DFT results

- RbBaTeCl (space group R3m, #160): r2SCAN meta-GGA net spin moment 0.00 μ_B/atom
- lithium neptunium oxide LiNpO4 (space group R-3m, #166): r2SCAN meta-GGA net spin moment 0.00 μ_B/atom
- cesium azide (CsN3) (space group C2/m, #12): r2SCAN+rVV10 net spin moment 0.00 μ_B/atom
- K-Ba compound KBa2 (space group P6_3/mmc, #194): r2SCAN meta-GGA net spin moment 0.04 μ_B/atom
- B1 scandium phosphide: r2SCAN meta-GGA net spin moment 0.00 μ_B/atom
- TiRh6SiB3 (space group P-6m2, #187): r2SCAN meta-GGA net spin moment 0.00 μ_B/atom
- Lu(IO3)(OH)2 (space group P1, #1): r2SCAN+rVV10 net spin moment 0.00 μ_B/atom
- strontium molybdenum oxide SrMo2O6 (space group Fm-3m, #225): r2SCAN meta-GGA net spin moment 0.00 μ_B/atom
- scandium fluoride (ScF3) (space group Pm-3m, #221): r2SCAN meta-GGA net spin moment 0.00 μ_B/atom
- Ti-In compound TiIn7 (space group Amm2, #38): r2SCAN meta-GGA net spin moment 0.18 μ_B/atom
- cesium hexafluorostannate (Cs2SnF6) (space group Fm-3m, #225): r2SCAN meta-GGA net spin moment 0.00 μ_B/atom
- K-Sr-Ga compound K3SrGa (space group P-3m1, #164): r2SCAN meta-GGA net spin moment 0.00 μ_B/atom
- Ti4SnN3 (space group P63/mmc): r2SCAN meta-GGA net spin moment 0.00 μ_B/atom
- nickel mercury indium sulfide Ni3HgInS2 (space group R-3m, #166): r2SCAN meta-GGA net spin moment 0.00 μ_B/atom
- Na2Zr(OH)6 (space group P-3, #147): r2SCAN+rVV10 net spin moment 0.00 μ_B/atom
- arsenic telluride (As2Te3) (space group P6_3mc, #186): rev-vdW-DF2 net spin moment 0.00 μ_B/atom